Calculated properties

Within r²SCAN+rVV10, monolayer MoTe2 on Tl(0001) is found to have a unrelaxed work of separation of 0.499 J/m², a spacing of 3.147 Å, a work function of the contact of 3.590 eV and a change of vacuum level on adding the sheet of 0.518 eV. the Bi (0001)/CaO (110) interface was studied in r²SCAN+rVV10 (remark: this method failed a lab check: a work of adhesion's change between two substrates), where its work of separation equals 0.65 J/m² and its work of adhesion (at most twice the metal's surface energy) equals 0.62 J/m². Within r²SCAN+rVV10, the cubic Rb₂Te (110)/cubic RbBr (110) interface is found to have a work of separation of 0.27 J/m², a shortest distance across of 3.36 Å and an interface dipole of 0.06 eV. the tetragonal WSi₂ (101)/orthorhombic Zn₂SnO₄ (100) [spinel (110)] interface was studied in r²SCAN+rVV10 (remark: this method failed a lab check: work of separation), where its work of separation equals 2.20 J/m².